Simulation summary

* YIrO₅ (space group C2/c): r2SCAN position of the reflectivity dip 440 nm, R_min at the reflectivity dip 21 %
* Co₇Ni₂ (space group P3̄1m): r2SCAN position of the reflectivity dip 490 nm, R_min at the reflectivity dip 58 %
* BaYPd2Ga2 (space group P-3m1): r2SCAN position of the reflectivity dip 390 nm, R_min at the reflectivity dip 32 %
* TmCr₂Si₂ (space group I4/mmm): r2SCAN position of the reflectivity dip 460 nm, R_min at the reflectivity dip 40 %
* Ba2CaMg3 (space group P4/mmm): r2SCAN position of the reflectivity dip 630 nm, R_min at the reflectivity dip 52 %
* BaPtGe (space group P2₁3): r2SCAN position of the reflectivity dip 640 nm, R_min at the reflectivity dip 41 %
* Hf₄Rh₃Cu (space group I4/mmm): r2SCAN position of the reflectivity dip 440 nm, R_min at the reflectivity dip 30 %
* Sc₅InGe₂ (space group I4/mcm): r2SCAN position of the reflectivity dip 530 nm, R_min at the reflectivity dip 37 %
* Mg5Pd4Ag (space group P4/mmm): r2SCAN position of the reflectivity dip 480 nm, R_min at the reflectivity dip 54 %
* MgZrMo (space group P4/nmm): r2SCAN position of the reflectivity dip 670 nm, R_min at the reflectivity dip 55 %
* MgAu2Zn (space group Fm-3m): r2SCAN position of the reflectivity dip 650 nm, R_min at the reflectivity dip 71 %
* MgBi₃ (space group Imm2): r²SCAN+rVV10 position of the reflectivity dip 690 nm, R_min at the reflectivity dip 68 %
* Ac₂Pd₂Au (space group Cmmm): r2SCAN position of the reflectivity dip 460 nm, R_min at the reflectivity dip 39 %
* YRhInAl₄ (space group P4/mmm): r2SCAN position of the reflectivity dip 430 nm, R_min at the reflectivity dip 45 %
* Sc₂GeSi (space group P2₁/m): r2SCAN position of the reflectivity dip 570 nm, R_min at the reflectivity dip 41 %
* La₂RhN₃ (space group Immm): r2SCAN position of the reflectivity dip 640 nm, R_min at the reflectivity dip 30 %